optB88-vdW predicts that Hf2TiSe6 (space group R-3, #148) (remark: doubtful: it includes the strain energy of another functional's geometry) has an enthalpy of formation of -1.36 eV/atom. r2SCAN gives Ti2RuRh (space group Fm-3m, #225) an enthalpy of formation of -0.80 eV/atom. PET-OMat-S (machine-learned potential) gives Mg2ZnAs2 (space group P3m1, #156) an enthalpy of formation of -0.46 eV/atom. HSE06 predicts that Pb2CrSbO6 (space group C2/m, #12) has an enthalpy of formation of -1.46 eV/atom.